Computed values

orthorhombic Ag2CuAlSn (space group Fmm2) by rVV10 -> average distance from Al to its 8 nearest neighbors 2.896 Å
orthorhombic Co6Mg3Al2Si (space group Immm) by r2SCAN meta-GGA -> average distance from Al to its 8 nearest neighbors 2.511 Å